Simulation summary

DFT (PBEsol) run on Ru(0001) with no preadsorbed species, band of the symmetric Ru-C stretch of CH2 bonded to C and three Ru (mixed with the skeletal bend at Ru bonded to C and 9 Ru; one mode per cell) at the reacting site after the step ZnEt2 → ZnEt* + Et*, 1.0 nm² cell (remark: the product may have lower forms) finished: average bond length for the stretching mode = 2.170 Å
rev-vdW-DF2 run on β-Si3N4(0001) (NH2: 6.0 nm⁻², NH: 6.0 nm⁻²), band of the Si-N stretch of NH2 bonded to Hf and Si (the higher in wavenumber of 2 such; one mode per cell) at the reacting site before the step N-HfCl2(NH2)* + NH3 → N-HfCl(NH2)2* + HCl (earlier: HfCl4 binds at N-H and loses Cl as HCl, then NH3 replaces the grafted group's Cl with NH2, releasing HCl), 1.5 nm² cell finished: average bond length for the stretching mode = 1.748 Å
rev-vdW-DF2 run on low-cristobalite SiO2(101) (single-silanol coverage: 4.9 nm⁻²), band of the O-H stretch of OH bonded to Si (2 modes per cell) at the reacting site after the step Hf-O-H* + HfCl4 → Hf-O-HfCl3* + HCl (earlier: HfCl4 binds at O-H and loses Cl as HCl, then H2O replaces the grafted group's Cl with OH, releasing HCl (three times)), 1.6 nm² cell (remark: the product may have lower forms) finished: average bond length for the stretching mode = 0.974 Å
r2SCAN+rVV10 run on a-Al2O3 (7.2 OH/nm²), band of the O-H stretch of OH bonded to Al (the lower in wavenumber of 2 such; one mode per cell) at the reacting site before the step O-H* + HfCl4 → O-HfCl3* + HCl, 1.1 nm² cell (remark: one small patch, and a learned potential made the glass; other bonds also changed, which the equation doesn't show) finished: average bond length for the stretching mode = 0.959 Å, longitudinal interatomic force constant (Cartesian IFC) of the bond = 50.9 eV/Å²
rev-vdW-DF2 run on bare InP(110), band of the Mo-Cl stretch of Cl bonded to Mo (one mode per cell) at the reacting site after the step MoO2Cl2 → MoO2Cl* + Cl*, 1.5 nm² cell (remark: the product may have lower forms) finished: average bond length for the stretching mode = 2.246 Å
rev-vdW-DF2 run on amorphous InGaZnO4 with 6.9 OH per nm², band of the symmetric C-H stretch of CH3 bonded to Al (2 modes per cell) at the reacting site before the step O-H* + O-AlMe2* → (O)2AlMe* + CH4 (earlier: AlMe3 monomer binds at O-H and loses Me as CH4), 1.2 nm² cell (remark: one small patch, and a learned potential made the glass) finished: average bond length for the stretching mode = 1.106 Å
DFT (PBEsol) run on bare Ir(111), band of the C-H stretch of CH3 bonded to N (the 3rd highest in wavenumber of 3 such; one mode per cell) at the reacting site before the step NMe2* + H* → HNMe2 (earlier: HNMe2 dissociates at a bond to H), 1.0 nm² cell finished: average bond length for the stretching mode = 1.123 Å
rev-vdW-DF2 run on hydroxylated (-111) face of monoclinic-phase HfO2 with singly coordinated OH at 2.3 nm⁻² and bridging OH at 2.3 nm⁻², band of the O-H stretch of hydrogen-bonded OH bonded to two Hf (2 modes per cell) at the reacting site before the step O-H* + Si2Cl6 → O-Si(SiCl3)Cl2* + HCl (SiCl3 = trichlorosilyl), 1.3 nm² cell finished: average bond length for the stretching mode = 1.012 Å
r2SCAN+rVV10 run on Mo(110) with no preadsorbed species, band of the C-H stretch of CH3 bonded to N (the lower in wavenumber of 2 such; 2 modes per cell) at the reacting site before the step NMe2* + H* → HNMe2 (earlier: HNMe2 dissociates at a bond to H), 1.1 nm² cell finished: average bond length for the stretching mode = 1.105 Å, longitudinal interatomic force constant (Cartesian IFC) of the bond = 25.8 eV/Å²
r2SCAN+rVV10 run on Cu(100) with no preadsorbed species, band of the Cu-O stretch of O bonded to Cu and Mo (one mode per cell) at the reacting site after the step MoO2Cl2 → MoO2Cl* + Cl*, 1.0 nm² cell (remark: the product may have lower forms) finished: average bond length for the stretching mode = 2.005 Å, longitudinal interatomic force constant (Cartesian IFC) of the bond = 3.0 eV/Å²
DFT (PBEsol) run on otherwise hydrogen-saturated 2×1 silicon (001) surface, band of the antisymmetric Si-C stretch of C bonded to four Si (mixed with the rock of SiH3 bonded to C; the lower in wavenumber of 2 such; 2 modes per cell) at the reacting site after the step Si2H6(g) → SiH3* + SiH3* (at the two atoms of one dimer (bare Si and bare C)), 2.4 nm² cell (remark: the product may have lower forms) finished: average bond length for the stretching mode = 1.969 Å
DFT (PBEsol) run on zinc-blende ZnS(110), with one H2S for each top Zn, a third of them split into SH and H, band of the S-H stretch of hydrogen-bonded SH2 bonded to Zn (one mode per cell) at the reacting site before the step S-H* + SiMe3(NMe2) → S-SiMe3* + HNMe2, 1.2 nm² cell finished: average bond length for the stretching mode = 1.404 Å
rev-vdW-DF2 run on AlN(10-10) passivated with one NH2 group on every outermost Al and one H atom on every outermost N, band of the N-H stretch of NH bonded to three Al (one mode per cell) at the reacting site before the step N-H* + N-Hf(NH2)3* → (N)2Hf(NH2)2* + NH3 (earlier: HfCl4 binds at N-H and loses Cl as HCl, then NH3 replaces the grafted group's Cl with NH2, releasing HCl (three times)), 0.9 nm² cell finished: average bond length for the stretching mode = 1.032 Å
DFT (PBEsol) run on Al(111) with no preadsorbed species, band of the Mo-F stretch of F bonded to Al and Mo (the 2nd highest in wavenumber of 3 such; one mode per cell) at the reacting site after the step MoF6 → MoF5* + F*, 1.1 nm² cell (remark: the product may have lower forms) finished: average bond length for the stretching mode = 2.102 Å
r2SCAN+rVV10 run on otherwise H-saturated 4H-SiC(11-20) surface, band of the Si-H stretch of SiH bonded to three C (the lower in wavenumber of 2 such; one mode per cell) beside the reacting site before the step SiH4(g) → SiH3* + H* (at two bonded surface atoms (bare Si and bare C)), 1.1 nm² cell finished: average bond length for the stretching mode = 1.494 Å, longitudinal interatomic force constant (Cartesian IFC) of the bond = 15.0 eV/Å²
r2SCAN+rVV10 run on hydroxylated bixbyite-type In2O3(111) (3.4 bridging OH nm⁻²), band of the antisymmetric Hf-Cl stretch of Cl bonded to Hf (mixed with the antisymmetric In-O stretch of O bonded to Hf and three In; the higher in wavenumber of 2 such; one mode per cell) at the reacting site after the step O-H* + HfCl4 → O-HfCl3* + HCl, 1.8 nm² cell (remark: the product may have lower forms) finished: average bond length for the stretching mode = 2.353 Å, longitudinal interatomic force constant (Cartesian IFC) of the bond = 12.9 eV/Å²
DFT (PBEsol) run on Si0.5Ge0.5(100) with OH bonded to each dimer's Si and H bonded to its Ge, alternating from side to side along the dimer row, band of the antisymmetric Hf-N stretch of N bonded to two C and Hf (mixed with the rock of CH3 bonded to N; symmetric N-C stretch of CH3 bonded to N; 2 modes per cell) at the reacting site after the step O-H* + Hf(NMe2)4 → O-Hf(NMe2)3* + HNMe2, 1.2 nm² cell (remark: one random arrangement of the alloy; the product may have lower forms) finished: average bond length for the stretching mode = 2.020 Å
r2SCAN+rVV10 run on bare Ni(111), band of the symmetric Mo-O stretch of O bonded to Mo and Ni (one mode per cell) at the reacting site after the step MoO2Cl2 → MoO2Cl* + Cl*, 0.8 nm² cell (remark: the product may have lower forms) finished: average bond length for the stretching mode = 1.755 Å, longitudinal interatomic force constant (Cartesian IFC) of the bond = 32.8 eV/Å²